Relaxed structures from a DFT study of the As vacancy at the As core of the perfect 60° dislocation in GaAs (F-43m)

They can include metastable forms and reference structures, such as a clean host or a free molecule. Learned potentials proposed many of the starting structures, and made any amorphous part.

The defect in the perfect supercell (As287Ga288, charge -1), relaxed in r2SCAN:
575
Lattice="20.8284 -19.6372 0 20.8284 19.6372 0 0 0 16.0337" pbc="T T T"
As 20.81 -17.198 -0.002
As 16.208 -13.904 0.001
Ga 18.52 -13.091 -0.002
As 11.576 -10.632 0.002
Ga 13.892 -9.816 0.001
As 13.891 -7.361 0
Ga 9.255 -6.544 0.001
As 9.25 -4.089 0
Ga 4.601 -3.275 -0.001
Ga 11.566 -3.272 -0.001
As 4.612 -0.82 -0.001
As 25.466 -0.818 -0.001
As 32.406 -0.748 0.043
Ga 27.779 0.007 0.006
As 27.777 2.462 0.002
As 34.725 2.471 0.01
Ga 23.146 3.273 0
Ga 30.093 3.282 0.008
As 23.146 5.727 -0.001
As 30.09 5.737 0.004
Ga 25.459 6.548 0.001
Ga 32.406 6.55 0.004
As 25.458 9.002 0.001
Ga 20.824 9.818 0.001
Ga 27.771 9.822 0.002
As 27.769 12.277 0.001
Ga 16.19 13.069 0.044
Ga 23.128 13.089 -0.001
Ga 29.042 -3.27 1.93
Ga 19.661 -16.372 2.004
As 19.675 -13.913 2.003
As 26.615 -13.909 2
Ga 15.049 -13.089 2.005
Ga 21.989 -13.092 2.001
As 15.05 -10.633 2.005
As 22.002 -10.635 1.999
As 28.942 -10.63 1.996
Ga 10.418 -9.815 2.006
Ga 17.366 -9.818 2.002
Ga 24.319 -9.813 1.995
Ga 31.256 -9.801 1.992
As 10.416 -7.36 2.005
As 17.368 -7.363 2.002
As 24.336 -7.357 1.992
As 31.266 -7.35 1.982
Ga 12.732 -6.544 2.004
Ga 19.685 -6.548 2
Ga 26.66 -6.534 1.98
Ga 33.584 -6.53 1.983
As 5.77 -4.09 2.002
As 12.727 -4.09 2.004
As 19.684 -4.093 2
As 26.692 -4.08 1.975
As 33.55 -4.077 2.004
Ga 8.086 -3.272 2.003
Ga 15.044 -3.274 2.002
Ga 22.002 -3.276 1.998
Ga 35.866 -3.309 2.044
As 1.127 -0.825 1.998
As 8.09 -0.817 2.002
As 15.042 -0.82 2.002
As 21.993 -0.821 2.001
As 28.943 -0.813 2.003
As 35.847 -0.835 1.991
Ga 3.445 -0.007 2.001
Ga 10.406 0.001 2.001
Ga 17.359 -0.004 2.001
Ga 24.307 -0.001 2.001
Ga 31.242 0.033 2.025
Ga 38.152 -0.018 2.005
As 17.359 2.449 2.001
As 38.179 2.446 2.004
As 3.46 2.45 2.001
As 10.409 2.456 2
As 24.305 2.454 2.003
As 31.244 2.484 2.021
Ga 5.775 3.272 2.001
Ga 12.725 3.275 1.999
Ga 19.674 3.27 2.002
Ga 26.62 3.276 2.006
Ga 33.565 3.279 2.009
As 12.729 5.729 1.996
As 19.674 5.723 2.002
As 26.618 5.731 2.006
As 33.562 5.735 2.01
Ga 15.046 6.54 2.002
Ga 21.987 6.545 2.004
Ga 8.102 6.552 1.998
Ga 28.932 6.552 2.008
As 15.05 8.989 2
As 21.986 8.998 2.003
As 28.931 9.006 2.006
Ga 17.363 9.805 2.01
Ga 24.298 9.82 2.005
As 17.369 12.251 2.024
As 24.294 12.274 2.003
Ga 19.664 13.091 2.006
Ga 26.607 13.093 2.004
As 19.59 15.544 1.964
Ga 21.921 16.356 1.986
As 20.822 -17.186 4.009
Ga 23.134 -16.367 4.008
As 16.204 -13.911 4.01
As 23.144 -13.911 4.006
Ga 18.519 -13.093 4.007
Ga 25.459 -13.091 4.005
As 11.576 -10.631 4.012
As 18.525 -10.637 4.006
As 25.467 -10.636 4.003
Ga 13.892 -9.816 4.009
Ga 20.841 -9.819 4.003
Ga 27.782 -9.816 3.999
As 13.892 -7.361 4.009
As 20.848 -7.364 4.001
As 27.79 -7.361 3.997
Ga 9.255 -6.543 4.009
Ga 16.208 -6.546 4.007
Ga 23.167 -6.546 3.995
Ga 30.108 -6.545 3.986
As 9.247 -4.088 4.009
As 16.206 -4.092 4.006
As 23.176 -4.091 3.993
As 30.099 -4.09 3.994
As 37.031 -4.099 4.045
Ga 4.598 -3.274 4.001
Ga 11.565 -3.272 4.008
Ga 18.523 -3.278 4.004
Ga 25.501 -3.275 3.979
Ga 32.408 -3.272 4.003
As 4.611 -0.819 4.005
As 11.565 -0.818 4.006
As 18.519 -0.824 4.004
As 25.466 -0.82 4.003
As 32.403 -0.814 4.017
As 39.328 -0.823 4.009
Ga 6.927 -0.001 4.005
Ga 13.882 -0.001 4.005
Ga 20.834 -0.004 4.004
Ga 27.779 -0.002 4.002
Ga 34.723 -0.009 4
Ga 41.639 -0.006 4.009
As 20.833 2.45 4.005
As 6.935 2.454 4.005
As 13.883 2.453 4.004
As 27.778 2.456 4.009
As 34.716 2.451 4.014
Ga 9.251 3.274 4.004
Ga 16.201 3.266 4.006
Ga 23.147 3.271 4.006
Ga 30.087 3.29 4.019
Ga 37.029 3.269 4.008
As 9.258 5.728 4.003
As 16.204 5.718 4.005
As 23.147 5.726 4.007
As 30.087 5.743 4.018
Ga 11.573 6.549 4.001
Ga 18.519 6.537 4.009
Ga 25.46 6.548 4.009
Ga 32.406 6.551 4.013
As 11.578 9.003 3.998
As 18.521 8.987 4.012
As 25.459 9.003 4.009
Ga 13.896 9.819 4
Ga 20.829 9.818 4.008
Ga 27.772 9.823 4.01
As 13.894 12.273 3.997
As 20.828 12.273 4.008
As 27.769 12.278 4.009
Ga 16.209 13.085 4.017
Ga 23.137 13.093 4.009
As 23.107 15.547 3.995
Ga 18.506 16.357 4.012
Ga 19.666 -16.37 6.014
As 19.673 -13.913 6.013
As 26.615 -13.911 6.01
Ga 15.049 -13.093 6.014
Ga 21.987 -13.095 6.011
As 15.05 -10.636 6.013
As 21.993 -10.639 6.01
As 28.936 -10.637 6.005
Ga 10.417 -9.815 6.016
Ga 17.366 -9.82 6.011
Ga 24.309 -9.821 6.007
As 10.415 -7.36 6.014
As 17.37 -7.364 6.01
As 24.313 -7.366 6.006
As 31.253 -7.365 5.999
Ga 33.571 -6.553 6.003
Ga 12.731 -6.544 6.013
Ga 19.688 -6.549 6.008
Ga 26.629 -6.549 6
As 5.761 -4.087 6.012
As 12.727 -4.09 6.012
As 19.688 -4.094 6.006
As 26.625 -4.093 6.003
As 33.565 -4.096 6.014
Ga 8.081 -3.272 6.011
Ga 15.044 -3.274 6.01
Ga 22.007 -3.277 6
Ga 28.936 -3.272 5.991
Ga 35.878 -3.277 6.043
As 1.144 -0.822 6.015
As 8.087 -0.817 6.012
As 15.042 -0.82 6.01
As 21.992 -0.823 6.008
As 28.934 -0.817 6.01
As 35.866 -0.821 6.02
Ga 3.456 -0.003 6.013
Ga 10.404 0 6.011
Ga 17.36 -0.008 6.008
Ga 24.306 -0.004 6.007
Ga 31.25 0 6.016
Ga 38.18 -0.009 6.019
As 17.361 2.444 6.007
As 38.182 2.45 6.016
As 3.464 2.453 6.013
As 10.409 2.454 6.009
As 24.304 2.452 6.011
As 31.246 2.457 6.018
Ga 5.778 3.272 6.011
Ga 12.726 3.271 6.008
Ga 19.676 3.265 6.01
Ga 26.618 3.274 6.01
Ga 33.564 3.27 6.018
As 12.73 5.725 6.006
As 19.678 5.718 6.011
As 26.617 5.729 6.014
As 33.562 5.727 6.016
Ga 8.102 6.546 6.008
Ga 15.047 6.54 6.007
Ga 21.989 6.544 6.011
Ga 28.929 6.555 6.019
As 15.049 8.994 6.005
As 21.989 8.999 6.012
As 28.929 9.009 6.017
Ga 10.424 9.818 6.004
Ga 17.364 9.812 6.015
Ga 24.3 9.822 6.013
As 17.363 12.264 6.019
As 24.299 12.277 6.013
Ga 19.673 13.088 6.015
Ga 26.61 13.096 6.013
As 19.664 15.542 6.018
Ga 21.972 16.359 6.017
As 20.821 -17.188 8.02
Ga 23.133 -16.369 8.018
As 16.202 -13.913 8.019
As 23.143 -13.913 8.016
Ga 18.517 -13.095 8.018
Ga 25.457 -13.094 8.014
As 11.576 -10.636 8.019
As 18.522 -10.639 8.017
As 25.464 -10.639 8.013
Ga 13.892 -9.819 8.018
Ga 20.838 -9.822 8.016
Ga 27.78 -9.823 8.011
As 13.892 -7.363 8.016
As 20.843 -7.366 8.015
As 27.782 -7.368 8.008
Ga 23.161 -6.55 8.014
Ga 30.097 -6.555 8.004
Ga 9.254 -6.542 8.018
Ga 16.209 -6.548 8.015
As 9.246 -4.088 8.016
As 16.208 -4.093 8.014
As 23.153 -4.095 8.013
As 30.089 -4.097 8.002
As 37.02 -4.098 8.049
Ga 4.604 -3.274 8.024
Ga 11.564 -3.272 8.015
Ga 18.527 -3.278 8.012
Ga 25.466 -3.274 8.006
Ga 32.4 -3.277 8.003
As 4.612 -0.819 8.021
As 11.565 -0.818 8.015
As 18.519 -0.824 8.014
As 25.461 -0.819 8.014
As 32.405 -0.82 8.026
As 39.33 -0.826 8.026
Ga 6.927 -0.002 8.018
Ga 13.882 -0.002 8.014
Ga 20.834 -0.006 8.014
Ga 27.774 0.003 8.009
Ga 34.727 -0.01 8.036
Ga 41.64 -0.008 8.021
As 20.833 2.448 8.015
As 34.715 2.449 8.024
As 6.935 2.453 8.016
As 13.884 2.452 8.013
As 27.774 2.457 8.017
Ga 9.251 3.272 8.015
Ga 16.203 3.262 8.009
Ga 23.146 3.271 8.015
Ga 30.089 3.275 8.018
Ga 37.03 3.266 8.023
As 9.258 5.726 8.013
As 16.208 5.712 8.005
As 23.146 5.725 8.017
As 30.089 5.731 8.021
Ga 11.575 6.543 8.012
Ga 18.52 6.539 8.014
Ga 25.459 6.548 8.017
Ga 32.406 6.545 8.021
As 11.579 8.996 8.008
As 18.522 8.99 8.016
As 25.458 9.003 8.018
Ga 13.897 9.811 8.01
Ga 20.832 9.817 8.016
Ga 27.77 9.826 8.02
As 13.898 12.266 8.004
As 20.834 12.271 8.017
As 27.768 12.28 8.019
Ga 16.214 13.085 8.026
Ga 23.14 13.092 8.018
As 23.115 15.547 8.033
Ga 18.503 16.352 8.029
Ga 19.661 -16.373 10.025
As 19.672 -13.915 10.023
As 26.613 -13.913 10.019
Ga 15.047 -13.095 10.025
Ga 21.987 -13.096 10.021
As 15.048 -10.638 10.022
As 21.996 -10.639 10.021
As 28.935 -10.639 10.017
Ga 10.417 -9.815 10.022
Ga 17.364 -9.822 10.021
Ga 24.312 -9.821 10.02
As 10.415 -7.36 10.021
As 17.366 -7.366 10.02
As 24.322 -7.365 10.021
As 31.251 -7.374 10.007
Ga 26.643 -6.552 10.023
Ga 33.575 -6.602 10.028
Ga 12.731 -6.544 10.02
Ga 19.683 -6.55 10.02
As 5.77 -4.089 10.026
As 12.727 -4.09 10.019
As 19.683 -4.095 10.02
As 26.618 -4.095 10.017
As 33.602 -4.128 10.001
Ga 8.086 -3.272 10.023
Ga 15.045 -3.274 10.017
Ga 22 -3.276 10.021
Ga 28.922 -3.265 9.992
As 1.129 -0.825 10.032
As 8.089 -0.817 10.022
As 15.042 -0.82 10.018
As 21.991 -0.822 10.019
As 28.927 -0.813 10.02
As 35.86 -0.834 10.044
Ga 3.446 -0.007 10.026
Ga 10.405 0 10.02
Ga 17.359 -0.005 10.018
Ga 24.305 -0.001 10.019
Ga 31.237 0.011 10.015
Ga 38.17 -0.016 10.037
As 3.459 2.449 10.023
As 17.359 2.448 10.017
As 38.178 2.445 10.029
As 10.409 2.454 10.02
As 24.304 2.454 10.02
As 31.245 2.464 10.029
Ga 5.774 3.269 10.021
Ga 12.725 3.272 10.018
Ga 19.674 3.268 10.019
Ga 26.617 3.275 10.021
Ga 33.569 3.264 10.034
As 12.731 5.725 10.018
As 19.674 5.722 10.021
As 26.617 5.73 10.022
As 33.56 5.723 10.026
Ga 8.1 6.544 10.018
Ga 15.052 6.529 10.007
Ga 21.987 6.545 10.021
Ga 28.931 6.551 10.023
As 15.06 8.973 10.002
As 21.987 8.998 10.023
As 28.93 9.006 10.022
Ga 10.425 9.809 10.014
Ga 17.366 9.814 10.019
Ga 24.298 9.82 10.023
As 17.375 12.262 10.019
As 24.294 12.275 10.025
Ga 19.671 13.092 10.017
Ga 26.606 13.094 10.024
Ga 21.931 16.357 10.04
Ga 35.933 -3.297 10.11
As 19.608 15.543 10.062
Ga 32.225 -3.134 11.696
As 20.81 -17.2 12.03
Ga 23.125 -16.374 12.028
As 16.201 -13.915 12.029
As 23.143 -13.916 12.025
Ga 18.515 -13.098 12.028
Ga 25.459 -13.091 12.025
As 11.575 -10.632 12.026
As 18.522 -10.64 12.026
As 25.473 -10.635 12.024
Ga 13.891 -9.817 12.026
Ga 20.838 -9.822 12.025
Ga 27.792 -9.813 12.028
As 13.891 -7.362 12.024
As 20.844 -7.366 12.024
As 27.812 -7.357 12.029
Ga 30.153 -6.577 12.049
Ga 9.255 -6.544 12.026
Ga 16.207 -6.546 12.024
Ga 23.162 -6.548 12.025
As 9.25 -4.089 12.026
As 16.204 -4.092 12.023
As 23.164 -4.092 12.026
As 30.056 -4.11 12.031
Ga 4.601 -3.275 12.03
Ga 11.567 -3.273 12.024
Ga 18.522 -3.276 12.023
Ga 25.482 -3.271 12.034
As 4.611 -0.82 12.028
As 11.567 -0.818 12.024
As 18.518 -0.822 12.023
As 25.463 -0.817 12.025
As 39.29 -0.849 12.049
Ga 6.927 -0.001 12.026
Ga 13.883 -0.001 12.022
Ga 20.833 -0.003 12.024
Ga 27.774 0.005 12.03
Ga 41.605 -0.023 12.036
As 34.713 2.437 12.038
As 6.935 2.454 12.025
As 13.885 2.452 12.022
As 20.832 2.451 12.024
As 27.775 2.46 12.026
Ga 9.25 3.274 12.024
Ga 16.201 3.268 12.022
Ga 23.146 3.272 12.025
Ga 30.088 3.282 12.034
Ga 37.022 3.263 12.038
As 9.258 5.728 12.022
As 16.203 5.719 12.021
As 23.145 5.726 12.025
As 30.088 5.736 12.027
Ga 11.571 6.548 12.023
Ga 18.515 6.544 12.024
Ga 25.459 6.548 12.026
Ga 32.406 6.549 12.028
As 11.584 9 12.019
As 18.515 8.995 12.028
As 25.458 9.002 12.027
Ga 13.905 9.785 12.003
Ga 20.825 9.82 12.025
Ga 27.771 9.822 12.027
As 13.935 12.212 11.987
As 20.817 12.272 12.031
As 27.769 12.277 12.027
Ga 16.203 13.136 11.989
Ga 23.127 13.089 12.03
As 23.113 15.543 12.034
As 32.414 -0.765 12.056
Ga 34.78 -0.028 12.106
Ga 18.343 16.324 12.061
As 36.819 -4.081 12.232
Ga 19.633 -16.398 14.03
As 19.664 -13.931 14.03
As 26.63 -13.894 14.027
Ga 15.048 -13.089 14.032
Ga 21.979 -13.103 14.028
As 15.049 -10.633 14.03
As 21.995 -10.643 14.028
As 28.989 -10.59 14.023
Ga 10.418 -9.815 14.031
Ga 17.365 -9.818 14.029
Ga 24.312 -9.82 14.027
Ga 31.317 -9.716 14.019
As 10.416 -7.361 14.03
As 17.367 -7.363 14.028
As 24.326 -7.363 14.026
As 31.453 -7.235 14.014
Ga 12.731 -6.544 14.029
Ga 19.684 -6.547 14.027
Ga 26.647 -6.544 14.031
Ga 33.858 -6.248 13.95
As 5.77 -4.09 14.031
As 12.728 -4.09 14.028
As 19.683 -4.093 14.027
As 26.657 -4.087 14.032
Ga 8.087 -3.273 14.03
Ga 15.044 -3.274 14.027
Ga 22 -3.275 14.028
As 1.13 -0.826 14.033
As 8.09 -0.818 14.029
As 15.043 -0.82 14.027
As 21.992 -0.82 14.027
As 28.93 -0.807 14.033
Ga 38.033 -0.091 14.032
Ga 3.447 -0.003 14.031
Ga 10.406 0 14.028
Ga 17.359 -0.004 14.027
Ga 24.307 0 14.031
As 17.359 2.449 14.027
As 38.149 2.398 14.034
As 3.465 2.455 14.03
As 10.41 2.454 14.027
As 24.304 2.455 14.029
As 31.248 2.471 14.033
Ga 5.782 3.283 14.028
Ga 12.726 3.273 14.026
Ga 19.674 3.27 14.028
Ga 26.618 3.276 14.032
Ga 33.57 3.277 14.04
As 12.731 5.726 14.025
As 19.673 5.723 14.028
As 26.618 5.731 14.031
As 33.561 5.734 14.032
Ga 15.048 6.543 14.026
Ga 21.986 6.546 14.029
Ga 8.121 6.58 14.025
Ga 28.932 6.551 14.033
As 15.048 8.99 14.025
As 21.984 8.999 14.03
As 28.93 9.006 14.031
Ga 17.354 9.832 14.027
Ga 24.297 9.819 14.031
As 17.325 12.277 14.028
As 24.294 12.273 14.031
Ga 19.634 13.082 14.033
Ga 26.607 13.092 14.031
As 19.61 15.535 14.023
Ga 21.93 16.356 14.032
Ga 28.98 -3.26 14.083
As 35.764 -1.081 14.061
Ga 31.236 0.017 14.084
Ga 34.866 -3.85 14.362
Ga 32.777 -3.171 15.828
Ga 23.126 -16.371 16.031
As 23.146 -13.912 16.031
Ga 25.463 -13.083 16.028
As 18.526 -10.635 16.032
As 25.485 -10.625 16.026
Ga 20.84 -9.818 16.03
Ga 27.806 -9.792 16.019
As 20.846 -7.363 16.03
As 27.847 -7.334 16.015
Ga 16.207 -6.546 16.032
Ga 23.163 -6.546 16.028
Ga 30.18 -6.484 15.978
As 16.205 -4.091 16.031
As 23.165 -4.091 16.029
As 36.842 -4.135 15.997
As 30.323 -4.03 15.976
Ga 18.522 -3.275 16.031
Ga 25.485 -3.275 16.031
As 11.567 -0.818 16.032
As 18.518 -0.822 16.031
As 39.283 -0.836 16.021
Ga 6.928 -0.001 16.032
Ga 13.883 -0.001 16.031
Ga 20.833 -0.003 16.031
Ga 34.73 0.018 15.978
Ga 41.606 -0.021 16.029
As 6.936 2.455 16.031
As 13.884 2.453 16.03
As 20.832 2.451 16.032
Ga 9.251 3.276 16.029
Ga 16.201 3.269 16.031
Ga 37.031 3.277 16.031
As 9.259 5.731 16.029
As 16.203 5.72 16.031
Ga 18.515 6.545 16.031
Ga 11.571 6.555 16.024
As 11.58 9.008 16.024
As 18.513 8.996 16.03
Ga 13.892 9.819 16.03
As 13.889 12.257 16.016
As 20.817 12.271 16.031
As 23.112 15.543 16.03
Ga 18.363 16.346 15.979
